Computed values

Ac2O2S in P-3m1, No. 164 by r2SCAN => density 7.77 g/cm³, energy above competing phases -117 meV/atom, cohesive energy 6.55 eV/atom